r²SCAN gives ZrSeBr in Pmmn a minimum principal-axis plasma energy ħω_p,min of 0.74 eV, an intermediate-to-maximum principal plasma frequency ratio of 0.60, a solar absorptance αs (flat surface) of 60 %, a light transmittance τv of a layer of thickness 10 nm under daylight illumination of 73 %, a LSPR quality factor −ε′/ε″ (λ = 633 nm) of 0.00 and a R(633 nm) of 26 %.
r²SCAN predicts that Y₂CuSn₆ in Cmmm has a shear elastic modulus of 38 GPa and an elastic modulus of 96 GPa.